Calculated properties

With HSE06, we obtain for the (1 0 0) surface plane of Cd4AsSe2I (I-42m, no. 121) (6.2 Å slab) an ionization potential of 5.86 eV.
Calculations on a nanosheet of C3NH5Br with GGA-PBEsol yield an ionization potential of 6.79 eV.
Calculations on the (11-20) surface plane of ULa2O6 (P-3m1, no. 164) (3.9 Å slab) with MGGAC yield an ionization potential of 5.60 eV.
Calculations on the (11-20) surface plane of InAl4P3Sb2 (R3m, no. 160) (8.2 Å slab) with GGA-PBEsol yield an ionization potential of 5.13 eV.
Calculations on the (001) surface of CsYbI3 (Pnma) (8.3 Å film) with GGA-PBEsol yield an ionization potential of 3.61 eV.
Calculations on the (11-20) surface plane of Y2CS (P63/mmc, no. 194) (9.2 Å slab) with HSE06 yield an ionization potential of 3.57 eV.
Calculations on the (1 0 0) surface plane of BaSrZnP2 (Cmc21, no. 36) (6.4 Å slab) with GGA-PBEsol yield an ionization potential of 3.63 eV.
Calculations on the (1 0 0) surface plane of InAlSe2 (P-1, no. 2) (9.9 Å slab) with HSE06 yield an ionization potential of 5.18 eV.
Calculations on the (1 0 0) surface plane of InGa2P3 (C2/m, no. 12) (11.9 Å slab) with r²SCAN yield an ionization potential of 4.80 eV.
Calculations on the (1 1 0) surface plane of BaCaCdPAs (Cmc21, no. 36) (12.7 Å slab) with LDA yield an ionization potential of 3.19 eV.
With GGA-PBEsol, we obtain for a thin film exposing the (010) face of In5P4Sb (thickness ≈ 11 Å, indexed as {110} in the underlying cubic cell, As substituted for the outermost P) an ionization potential of 4.54 eV.
With r²SCAN, we obtain for the (1 0 0) surface plane of CsBeF3 (P212121, no. 19) (9.6 Å slab) an ionization potential of 7.27 eV.